crystal, space group, case, method, remark, result
zirconium(IV) selenide, R3̄m, lattice parameters set to SnSe₂ values, DFT (LDA), -, isotropic shear modulus μ (Hill approximation) 18.28 GPa; E_VRH 46.68 GPa; second-order elastic constant C11 101.9 GPa; second-order elastic constant C12 18.82 GPa; second-order elastic constant C13 14.18 GPa
Nb₃TiB₂Sn₂, P3m1, lattice parameters set to Nb₃TiC₂Sn₂ values, PET-OMAD-S (machine-learned potential), -, isotropic shear modulus μ (Hill approximation) 86.29 GPa; E_VRH 220.9 GPa; second-order elastic constant C11 256.6 GPa; second-order elastic constant C12 114.1 GPa; second-order elastic constant C13 125.8 GPa; second-order elastic constant C33 261.3 GPa
HfTaAl, P63/mmc, on the lattice of TiTaAl, PET-OMAD-S (machine-learned potential), -, isotropic shear modulus μ (Hill approximation) 81.33 GPa; E_VRH 213.7 GPa; second-order elastic constant C11 318.7 GPa; second-order elastic constant C12 181.9 GPa; second-order elastic constant C13 77.50 GPa; second-order elastic constant C33 410.5 GPa
ordered In₀.₂₅Al₀.₇₅P₀.₂₅Sb₀.₇₅, R3m, -, PET-OMAD-S (machine-learned potential), -, isotropic shear modulus μ (Hill approximation) 27.42 GPa; E_VRH 70.17 GPa; second-order elastic constant C11 95.90 GPa; second-order elastic constant C12 34.40 GPa; second-order elastic constant C13 29.02 GPa; second-order elastic constant C33 100.7 GPa
Al₄NiCoIr₂, P4/mmm, -, MACE-MPA-0 (machine-learned potential), -, isotropic shear modulus μ (Hill approximation) 101.1 GPa; E_VRH 262.0 GPa; second-order elastic constant C11 362.9 GPa; second-order elastic constant C12 113.3 GPa; second-order elastic constant C13 164.7 GPa; second-order elastic constant C33 311.9 GPa
B2 PtAl, Pm-3m, -, PET-OMat-S (machine-learned potential), -, isotropic shear modulus μ (Hill approximation) 31.22 GPa; E_VRH 88.59 GPa; second-order elastic constant C11 191.5 GPa; second-order elastic constant C12 176.7 GPa; second-order elastic constant C44 72.55 GPa; Poisson's ratio νH in the Hill approximation 0.419
Al₅Ga₃N₇Sb, P3m1, -, PET-MAD-S 1.6 (machine-learned potential), -, isotropic shear modulus μ (Hill approximation) 39.70 GPa; E_VRH 107.7 GPa; second-order elastic constant C11 290.9 GPa; second-order elastic constant C12 100.4 GPa; second-order elastic constant C13 38.20 GPa; second-order elastic constant C33 217.1 GPa
AlLaS₃, R3̄c, -, MACE-MPA-0+D3(BJ) (machine-learned potential), doubtful: the cell is unstable against strain in DFT, isotropic shear modulus μ (Hill approximation) 33.32 GPa; E_VRH 90.08 GPa; second-order elastic constant C11 157.2 GPa; second-order elastic constant C12 98.03 GPa; second-order elastic constant C13 67.72 GPa; second-order elastic constant C33 139.5 GPa